Calculated properties

Within HSE12s, Ta3NbW2Cu2 in Pmm2 is found to have a calculated electronic band gap of 0.00 eV.